Simulation summary

Calculations on hexagonal LaPdAs in No. 187 with AM05 yield a lowest optical phonon frequency at Γ (imaginary shown as negative) of 30.52 1/cm.

With PET-OMat-S (machine-learned potential), we obtain for hexagonal Ta4InC2As in No. 187 a lowest optical phonon frequency at Γ (imaginary shown as negative) of 67.40 1/cm.